First-principles data

## ordered MgMnSi0.5Ge0.5 in Imma
r2SCAN meta-GGA results
remark: not the ground state
density: 4.212 g/cm³
mean distance to the nearest neighbour: 2.580 Å
lattice constant a: 5.629 Å
lattice constant b: 5.631 Å
lattice constant c: 12.89 Å
mean distance from Si to its 4 nearest neighbours: 2.483 Å

## YScN2 in Cmmm
DFT (PBEsol) results
volume: 12.8 Å³/atom

## ordered Ba0.5Sr0.5Cl2 in P4/mmm
r2SCAN50 results
theoretical band gap: 9.22 eV

## ordered Mg0.75Hg0.25Se in Cmmm
PBE0 results
theoretical smallest direct gap: 1.010 eV

## BeZnCd4S6 in Cm
PET-OMAD-S+D3(BJ) (machine-learned potential) results
transverse speed of sound in a polycrystal: 2.223 km/s
elastic Debye temperature: 270.0 K

## GaAl3N4 in C2/m, at 8 GPa
r2SCAN meta-GGA results
lattice constant a: 9.491 Å
lattice constant b: 2.861 Å
lattice constant c: 4.958 Å
density: 5.178 g/cm³
mean distance to the nearest neighbour: 2.006 Å
shortest distance from Ga to its first shell of neighbours: 2.052 Å

## Rh2In2Sn in P-3m1
SevenNet-l3i5 (machine-learned potential) results
volume: 20.1 Å³/atom

## V2Mo in P-3m1
PET-MAD-S 1.6 (machine-learned potential) results
bulk modulus: 168 GPa

## Ag2NaInI4 in P2/m
DFT (PBEsol) results
formation energy: -0.62 eV/atom

## RuRhPbO6 in P312, pressure: 8 GPa
HSE06 hybrid DFT results
remark: doubtful
theoretical band gap: 0.64 eV

## CsAuC2 in P4/mmm
AFQMC results
cohesive energy: 4.704 eV/atom

## InAlS3 in Cmc2_1
DFT-LDA results
formation energy: -0.93 eV/atom

## InGa3P2As2 in R3m
optB86b-vdW results
remark: doubtful: it includes the strain energy of another functional's geometry
formation energy: -0.28 eV/atom

## pseudocubic Si3P4 in P-43m
r2SCAN meta-GGA results
hole mass (harmonic mean over directions): 0.314 m_e

## La2SbTe in R-3m
r2SCAN meta-GGA results
remark: without LO-TO splitting
highest zone-center phonon: 146 cm-1

## ordered In0.5Ga0.25Al0.25P in Cm, (100) biaxial strain, ε_∥ = -3.6%, ε_⊥ = 0
DFT (PBEsol) results
energy relative to the unstrained cell: 35.96 meV/atom
mean in-plane stress, positive in tension: -7.577 GPa

## Al2BiPTe4 in P2/m
DFT (PBEsol) results
volume: 26.0 Å³/atom

## MoPt in Pmma, uniaxial strain ε = +0.5% along [001]
HSE06 hybrid DFT results
remark: without LO-TO splitting
highest zone-center phonon: 227 cm-1

## CuAg2C3N3S3 in Cm, (001) in-plane biaxial strain of +2.4%
DFT-LDA results
energy relative to the unstrained cell: 3.739 meV/atom
mean in-plane stress, positive in tension: 1.292 GPa

## ordered LaSBr0.5I0.5 in Pmm2
HSE06+D3 results
lowest optical phonon at the zone centre (negative if imaginary): 23.18 cm⁻¹

## VZn3 in P6_3/mmc
r2SCAN+D3(BJ)-ATM results
density of states within about 0.2 eV of the Fermi level: 0.334 states/eV per atom
spin polarisation near the Fermi level: -5.43 %
largest spin moment on one atom: 1.247 μB
energy relative to the Pm-3m structure: 60.11 meV/atom

## anti-ThCr2Si2-type La2BiO2, (001) in-plane biaxial strain of -0.8%
DFT (PBEsol) results
volume: 22.7 Å³/atom

## Pd5Ga in P-62m
DFT (PBEsol) results
shear modulus (Hill average): 44.61 GPa
Young's modulus (Hill average): 124.3 GPa
elastic constant C11: 264.4 GPa
elastic constant C12: 176.8 GPa
elastic constant C13: 144.5 GPa
elastic constant C33: 289.5 GPa

## Ba2BiI in R-3m
SG4 results
elastic constant C13: 14.90 GPa
elastic constant C33: 23.82 GPa
elastic constant C44: 15.43 GPa
Poisson's ratio (Hill average): 0.262
longitudinal speed of sound in a polycrystal: 2.523 km/s
transverse speed of sound in a polycrystal: 1.434 km/s

## Sc3AsS2Se4 in Cm, +2.25% uniaxial strain along [010], other dimensions held
HSE06+D3(BJ) results
theoretical band gap: 1.43 eV

## ordered Sr0.75Ca0.25O in Pm-3m
DFT (PBEsol) results
mean electronic relative permittivity: 3.876
long-wavelength refractive index (mean over directions): 1.969
birefringence (extraordinary less ordinary index): 0.000

## WFe2Ni in P4/mmm, at 2.5 GPa
MACE-MPA-0 (machine-learned potential) results
lowest optical phonon at the zone centre (negative if imaginary): 120.7 cm⁻¹

## Ta2NbC2Si in I4mm
HSE06 hybrid DFT results
remark: without LO-TO splitting
highest zone-center phonon: 680 cm-1

## Al4SiC4 in P63mc, +1.5% uniaxial strain along [11-20]
DFT (PBEsol) results
energy relative to the unstrained cell: 2.417 meV/atom
uniaxial stress, positive in tension: 4.560 GPa

## Ta4NbW in C2/m, (010) biaxial strain, ε_∥ = +1.6%, ε_⊥ = 0
PET-OMAD-S (machine-learned potential) results
remark: without LO-TO splitting
highest zone-center phonon: 190 cm-1

## Sc2HfN2 in R-3m
BEEF-vdW results
formation energy: -1.47 eV/atom

## Cd2Zn5O7 in R3m
HSE06 hybrid DFT results
remark: doubtful: it includes the strain energy of another functional's geometry
formation energy: -1.34 eV/atom